{"compound": "SiOCH model surface of methylated a-SiO2 (2.8 Si-CH3/nm², 1.4 OH/nm²)", "system": "reaction O-H* + Ru(PhEt)(Et-chd) → O-Ru(PhEt)(Et-chd·H)* (Ru(PhEt)(Et-chd) = (1-ethyl-1,4-cyclohexadiene)(ethylbenzene)ruthenium) at a full inhibitor layer of bis(dimethylamino)dimethylsilane (bound by SiMe2(NMe2)2 + H* → SiC4H12N* + C2H7N; 0.7 per nm²), lateral cell area 1.45 nm², under 10 Pa of gas", "method": "transition-state theory on ωB97M-V//r2SCAN+rVV10", "remark": "not checked against measurements; one patch of a glass that a learned potential made; the product can fall back, so it assumes a further step that takes 1 s; the slab may have a lower form; with estimated vibrations", "base-10 logarithm of the per-site net rate in s⁻¹ at 150 °C, assuming no competing reactions": -15.6, "base-10 logarithm of the per-site net rate in s⁻¹ at 250 °C, assuming no competing reactions": -15.4, "base-10 logarithm of the per-site net rate in s⁻¹ at 350 °C, assuming no competing reactions": -15.5}